Task: estimate the PW91 result for the (10-10) facet of Sn3SeTe2 in P-3m1, no. 164 (film thickness 15.1 Å).
Answer: E_vac − E_CBM 4.1 eV

Q: What does HSE03 give for oxygen-site nitrogen (6-fold site) in barium titanate in Cmm2, no. 35 (+2.4% biaxial strain in the (110) plane, 1/18 doping)?
A: The calculated gap between the highest occupied and lowest unoccupied levels is 2.124 eV, the net spin magnetic moment per cell is 1 μB and the largest single-site spin moment (m_max) is 0.638 μB.